Computed values

Task: estimate the PBEsol+D3 result for Ca2ZnP2 [I4/mmm, #139] (remark: doubtful: the gap is so narrow that the bands may be crossed or inverted).
Answer: theoretical band gap 0.11 eV

Task: estimate the AM05 result for TiRuCN [P3m1, #156] (on the lattice of TiNbCN).
Answer: average DOS within approximately ±0.2 eV of the Fermi level 0.472 states/eV per atom and mean carrier speed at the Fermi energy 3.279 10⁵ m/s

Q: What does GGA-PBEsol give for elpasolite Cs2NaYF6 [Fm-3m, #225]?
A: The VRH Poisson's ratio is 0.270, the longitudinal sound speed in the polycrystalline material is 3.752 km/s, the transverse acoustic velocity vT in polycrystalline form is 2.105 km/s and the θD^el is 265.2 K.

Task: estimate the GGA-PBEsol result for rock-salt MgS [Fm-3m, #225] (+1% uniaxial strain along [001]).
Answer: theoretical band gap 2.67 eV